DFT results

Calculations on intact adsorbed SiMe3Cl on fluorinated monoclinic HfO2(-111), with 18.3 F per nm² (coverage 0.76 per nm²) with r2SCAN on r2SCAN+rVV10 geometries (remark: the surface is metastable, as it has a lower form; a bond of the surface opens) yield a shift of the vacuum level by the adsorbate (relative to the adsorbate-free surface) of -1.41 eV. Calculations on the adsorbed product of the step O-H* + Si2H6 → O-SiH3* + SiH4 on SiO₂(101) (α-cristobalite, single SiOH: 4.9 nm⁻²) (coverage 0.61 per nm²) with r2SCAN on r2SCAN+rVV10 geometries (remark: the product may have lower forms) yield a shift of the vacuum level by the adsorbate (relative to the adsorbate-free surface) of -0.19 eV.